Computed values

When Sc_Cd in CdTe (charge +1, atom: Te with 1 Sc at 2.81 Å and 3 Cd at 2.90 Å, 2.8 Å from the defect) is calculated with HSE06 ΔSCF on r2SCAN geometries (remark: such values missed their lab check, which had only other elements), the Te 3d core-level shift relative to the perfect crystal is 0.40 eV.